Simulation summary

hybrid DFT (HSE06) predicts that LaSbO4 (Cmmm) has a calculated E_gap of 2.63 eV.